Calculated properties

Compound; System; Method; Remark; Result
gas-phase reaction Hf(CH3O)3Cp + B(OH)(OSiH3)2 → Hf(OB(OSiH3)2)(CH3O)2Cp + CH3OH; "second reactant: a molecular model of boron's hydroxyl; surface modeled: silica"; PW6B95-D3(BJ)//ωB97X-D3(BJ); "not checked against measurements; the saddle lies below the separated products"; enthalpy of the singlet transition state relative to the separated reactants at 298 K -17.3 kJ/mol
gas-phase protolysis MoH2Cp2 + HCl → MoH2CpCl + CpH; -; PW6B95-D3(BJ)//ωB97X-D3(BJ); "the same calculation in ωB97M-V missed its lab check on activation energies; the saddle lies below the separated products"; enthalpy of the singlet transition state relative to the separated reactants at 298 K 107.9 kJ/mol
gas-phase reaction SiMe3(tBu) → SiHMe3 + Me2C=CH2; -; ωB97M-V//PBE0-D3(BJ); not checked against measurements; "single-step enthalpy barrier at 298 K 378.3 kJ/mol; ΔG‡ (298 K, 1 bar), one step 376 kJ/mol; ΔG‡ (500 K, 1 bar), one step 375 kJ/mol; ΔG‡ (700 K, 1 bar), one step 375 kJ/mol"
the gas-phase reaction La(OtBu)3 + NH3 → La(NH2)(OtBu)2 + tBuOH; -; PBE0-D3(BJ); "not checked against measurements; the saddle lies below the separated products; the reactants first form a complex; the barrier from the reactants' complex may be much higher"; "one-step activation enthalpy at 298 K relative to the separated reactants -10.6 kJ/mol; ΔS^‡ of the elementary step at 298 K and 1 bar, vs. separated reactants -148 J/(mol K)"
gas-phase protolysis Ru(C2H5)Cp(CO)2 + HN(CH3)2 → Ru(N(CH3)2)Cp(CO)2 + C2H6; -; ωB97M-V//ωB97X-D3(BJ); this method missed its lab check on activation energies; enthalpy of the singlet transition state relative to the separated reactants at 298 K 224.5 kJ/mol
SiH2I2 + AlCl3 → SiHClI2 + AlHCl2 (gas-phase ligand exchange); -; PBE0-D3(BJ)//ωB97X-D3(BJ); "not checked against measurements; the saddle lies below the separated products"; enthalpy of the singlet transition state relative to the separated reactants at 298 K 48.2 kJ/mol
gas-phase reaction Ti(C5Me5)(OMe)3 + H2 → Ti(C5Me5)H(OMe)2 + MeOH; -; CCSD(T)//PBE0-D3(BJ); not checked against measurements; one-step activation enthalpy at 298 K relative to the separated reactants 130.8 kJ/mol
gas-phase reaction GaEt3 + H2S → GaEt2(SH) + C2H6; -; ωB97M-V//PBE0-D3(BJ); "not checked against measurements; the barrier from the reactants' complex may be much higher"; "one-step activation enthalpy at 298 K relative to the separated reactants 43.8 kJ/mol; ΔG^‡ at 298 K, 1 bar for one step, referenced to isolated reactants 89 kJ/mol; ΔG^‡ at 500 K, 1 bar for one step, referenced to isolated reactants 120 kJ/mol; ΔG^‡ at 700 K, 1 bar for one step, referenced to isolated reactants 151 kJ/mol"
gas-phase reaction Zr(MeCp)2Me(OMe) + HF → Zr(MeCp)2F(OMe) + CH4; -; PBE0-D3(BJ); "not checked against measurements; the reactants first form a complex; the barrier from the reactants' complex may be much higher"; "one-step activation enthalpy at 298 K relative to the separated reactants -2.4 kJ/mol; ΔS^‡ of the elementary step at 298 K and 1 bar, vs. separated reactants -156 J/(mol K)"
gas-phase reaction CH3NHCN → CH2NCN + H2; -; r2SCAN-D4//PBE0-D3(BJ); the same calculation in ωB97M-V missed its lab check on main-group barriers; single-step activation enthalpy at 298 K 372.6 kJ/mol
gas-phase oxidative addition Rh(MeCp) + H2O → RhH(MeCp)(OH); -; PBE0-D3(BJ)//ωB97X-D3(BJ); the same calculation in ωB97M-V missed its lab check on activation energies; enthalpy of the singlet transition state relative to the separated reactants at 298 K 19.3 kJ/mol
gas-phase formation of MoO2(CH3O)Cl and HCl from MoO2Cl2 and CH3OH by protonolysis; -; ωB97M-V//ωB97X-D3(BJ); this method missed its lab check on activation energies; enthalpy of the singlet transition state relative to the separated reactants at 298 K 26.7 kJ/mol
the gas-phase reaction AlH2(dmap) → AlH(CH3N(CH3)CH2CH(CH2)O) + H2; dmap: 1-dimethylamino-2-propoxide; CCSD(T)//PBE0-D3(BJ); the same calculation in ωB97M-V missed its lab check on main-group barriers; single-step activation enthalpy at 298 K 260.4 kJ/mol
gas-phase reaction SiH3(NEt2) → SiH3(NHEt) + C2H4; -; r2SCAN-D4//PBE0-D3(BJ); not checked against measurements; single-step enthalpy barrier at 298 K 273.3 kJ/mol
gas-phase formation of Al(C2H5)2(SiH3) and SiH3CH2CH3 from Al(C2H5)3 and Si2H6 by silylation; -; r2SCAN-D4//ωB97X-D3(BJ); not checked against measurements; enthalpy of the singlet transition state relative to the separated reactants at 298 K 99.2 kJ/mol
abstraction reaction ZrCl4 + CH3 → ZrCl3 + CH3Cl in the gas phase; -; PW6B95-D3(BJ)//ωB97X-D3(BJ); "the same calculation in ωB97M-V missed its lab check on activation energies; the saddle lies below the separated products"; activation enthalpy at 298 K relative to the separated reactants on the doublet surface 80.1 kJ/mol
Co(CH2CHCH2)(CO)2 + NH3 → CoH(CH2CHCH2)(NH2)(CO)2 (gas phase, oxidative addition); -; PW6B95-D3(BJ)//ωB97X-D3(BJ); the same calculation in ωB97M-V missed its lab check on activation energies; enthalpy of the singlet transition state relative to the separated reactants at 298 K 155.8 kJ/mol
gas-phase reaction In(NEt2)3 → InH(NEt2)2 + EtN=CHMe; -; ωB97M(2)//PBE0-D3(BJ); not checked against measurements; single-step enthalpy barrier at 298 K 146.3 kJ/mol
gas-phase formation of Al(NH2NH)(CH3)Cl and CH4 from Al(CH3)2Cl and N2H4 by protonolysis; -; r2SCAN-D4//ωB97X-D3(BJ); the same calculation in ωB97M-V missed its lab check on activation energies; enthalpy of the singlet transition state relative to the separated reactants at 298 K -6.4 kJ/mol
gas-phase reaction Y(EtCp)3 + H2O → Y(EtCp)2(OH) + EtCpH; -; ωB97M(2)//PBE0-D3(BJ); "not checked against measurements; the saddle lies below the separated products; the barrier from the reactants' complex may be much higher"; one-step activation enthalpy at 298 K relative to the separated reactants 10.3 kJ/mol
gas-phase reaction HfF4 + H2O → HfF3(OH) + HF; -; ωB97M-V//PBE0-D3(BJ); "not checked against measurements; the saddle lies below the separated products; the barrier from the reactants' complex may be much higher"; "one-step activation enthalpy at 298 K relative to the separated reactants 0.0 kJ/mol; ΔG^‡ at 298 K, 1 bar for one step, referenced to isolated reactants 39 kJ/mol; ΔG^‡ at 500 K, 1 bar for one step, referenced to isolated reactants 66 kJ/mol; ΔG^‡ at 700 K, 1 bar for one step, referenced to isolated reactants 93 kJ/mol"
the gas-phase reaction W(NEt2)6 + H2O → W(NEt2)5(OH) + HNEt2; -; r2SCAN-D4//PBE0-D3(BJ); "not checked against measurements; the barrier from the reactants' complex may be much higher"; one-step activation enthalpy at 298 K relative to the separated reactants 212.5 kJ/mol
the gas-phase reaction SiCl2I2 → SiCl2 + I2; -; rev-vdW-DF2//PBE0-D3(BJ); the same calculation in ωB97M-V missed its lab check on main-group barriers; single-step activation enthalpy at 298 K 256.7 kJ/mol
the gas-phase reaction TaCl4(OiPr) → TaHCl4 + Me2CO; -; CCSD(T)//PBE0-D3(BJ); "not checked against measurements; the saddle lies below the separated products; a structure keeps a stray imaginary mode"; single-step enthalpy barrier at 298 K 170.5 kJ/mol